First-principles data

1. GeSi$_2$ in No. 156, P atom occupying a Si lattice site (PSi) (next to 4 Si), site fraction 1/16: r2SCAN lattice constant a 3.900 Å, lattice constant c 9.429 Å, mean distance from the doped site to its 4 nearest neighbours 2.354 Å, change in volume per atom -0.888 %
2. ordered AlP$_{0.5}$As$_{0.5}$ in No. 115, Ge atom occupying a P lattice site (GeP), doped with 25% germanium: PBE lattice constant a 3.970 Å, lattice constant c 11.53 Å, mean distance from the doped site to its 4 nearest neighbours 2.495 Å, change in volume per atom 2.257 %